| formula | symmetry | case | functional | ΔHf [eV atom⁻¹] |
|---|---|---|---|---|
| PtV2S6 | C2/m | isolated sheet, 1 monolayer | rVV10 | -0.67 |
| SrScSn | P4/nmm | - | PET-OMAD-S (machine-learned potential) | -0.62 |
| YPtGa4 | Cmcm | - | PET-MAD-S 1.6 (machine-learned potential) | -0.71 |
| La2YSb3O8I2 | I4mm | - | hybrid DFT (HSE06) | -2.32 |
| VGeSb | P4/nmm | - | DFT-PBEsol | -0.24 |
| Ga2Se5 | I4/m | - | DFT-PBEsol | -0.39 |
| Fe6PdNi5 | Cmmm | - | DFT-PBEsol | -0.04 |
| Mo6SbAs | Pm-3 | - | DFT (LDA) | 0.04 |